Computed values

Within ωB97M-V//PBE0-D3(BJ), the gas-phase reaction MgCp(SiH3) → MgCp + SiH3 (remark: not checked against measurements) is found to have a bond dissociation enthalpy, ΔH_298 of 268.3 kJ/mol, a reaction Gibbs free energy at 298 K and 1 bar of 223 kJ/mol, a reaction Gibbs free energy at 500 K and 1 bar of 190 kJ/mol and a reaction Gibbs free energy at 700 K and 1 bar of 157 kJ/mol.

The reaction [C4H7O2]* + Mo(CO)6 → [C4H7O2]Mo(CO)5* + CO at a full inhibitor layer of butanoic acid (bound by nPrCOOH + NH2* → C4H7O2* + NH3; 4.3 per nm²), less one molecule per cell, on a-Si3N4 with an areal density of 4.3 per nm² for NH2 and 4.3 per nm² for NH (1.16 nm² cell, gas at 10 Pa) was studied in transition-state theory on ωB97M-V//r2SCAN+rVV10 (remark: not checked against measurements; its edge-sharing tetrahedra may be unusually reactive; one patch of a glass that a learned potential made; the slab has a lower form; with estimated vibrations), where its log10 of the site-normalised net rate (s⁻¹) at 150 °C, parallel reactions not considered equals -8.7, its log10 of the site-normalised net rate (s⁻¹) at 250 °C, parallel reactions not considered equals -7.1 and its log10 of the site-normalised net rate (s⁻¹) at 350 °C, parallel reactions not considered equals -6.0.

Within DFT (r2SCAN), hydrogen hopping between interstitial positions in W in Im-3m (at the highest saddle for diffusion in three dimensions, H next to 3 W) is found to have a ħω of H (softer of two modes perpendicular to the path, fixed host) of 189 meV and a higher vibrational energy ħω of H perpendicular to the migration path (host atoms fixed) of 261 meV.

Within PBEsol ΔSCF on r2SCAN geometries, V_N in c-BN (charge -1, atom: N with 4 B at 1.54 to 1.56 Å, 2.6 Å from the defect) (remark: such values missed their lab check) is found to have a N 1s core-level shift (CLS) referenced to the ideal bulk crystal of -0.81 eV.